{"formula": "Bi1 Ga1 Ge2 Te5", "sg": "P3m1, No. 156", "case": "P3m1 order with 30% unlike pairs", "xc": "optB86b-vdW", "remark": "doubtful: it includes the strain energy of another functional's geometry", "total energy with respect to the P3m1 configuration with 20% unlike-atom pairs [meV per atom]": 1.442}